At the r2SCAN+rVV10 level, Ag_6 on unpassivated Si(100) p(2×2) (buckled-dimer reconstruction) (lowest-energy isomer identified, without surface reaction) (remark: this method missed its lab check) shows a formation energy per metal atom (reference: bulk metal) of 0.18 eV, an E_b = (E_slab + n E_atom − E_cluster/slab)/n of 2.99 eV, a fragmentation energy into adsorbed clusters of 4 and 2 atoms of 0.59 eV and a fragmentation energy into adsorbed clusters of 3 and 3 atoms of 0.57 eV.

At the r2SCAN+rVV10 level, one H2O molecule in Si4O5N2 in non-crystalline form (bottleneck of one simulation box, ring composition Si6N3O3, nearest atom of the unperturbed glass 1.77 Å from the center, minimum guest–host separation r(H···N) = 1.87 Å) (remark: a learned potential made the glass; for the intact gas, which may also react with the glass) shows a hopping distance for the barrier crossing of 2.1 angstrom, a maximum net displacement of a glass atom in the jump over the barrier of 0.6 angstrom, a barrier height of that single hop above the higher of its two minima, at coarser numerical settings of 0.03 eV and an E_TS − E(deeper site) for that single hop at coarser settings of 0.69 eV.